[r2SCAN+rVV10] CsMnFeSe3 (C222_1, #20): atomic volume = 27.0 Å³ per atom